Simulation summary

formula	space group	functional	result
Ta$_2$Ru$_5$SiB$_2$	P4/mbm	r²SCAN	free-carrier plasma energy without interband screening 3.30 eV; minimum principal-axis bare plasma energy ħω_p,min 1.80 eV; solar absorptance α$_s$ (opaque) 49 %; VLT (10 nm film) 17 %; width of the photon-energy range with hyperbolic dispersion 0.00 eV; mean imaginary part of the interband dielectric function from 800 to 2500 nm 13
AgMo2SbO8	I-4	HSE06	calculated minimum vertical gap between the valence and conduction bands 3.26 eV; calculated E$_g$ (with SOC) 2.71 eV; calculated minimum direct band gap with spin-orbit coupling 3.09 eV
LiPaU2S4	P2/m	r²SCAN	orbital-resolved DOS at E$_F$ for Pa 6d (eV⁻¹ per Pa atom) 0.35; orbital-resolved DOS at E$_F$ for Pa 5f (eV⁻¹ per Pa atom) 1.86; orbital-resolved DOS at E$_F$ for U 6d (eV⁻¹ per U atom) 0.51; orbital-resolved DOS at E$_F$ for U 5f (eV⁻¹ per U atom) 0.75; orbital-resolved DOS at E$_F$ for S 3p (eV⁻¹ per S atom) 0.047
Pb2MnPuO6	C2/m	r2SCAN+U	effective mass of holes along c* 8.5 m_e; hole mass along the b-axis 11 m_e; hole effective mass along a 20 m_e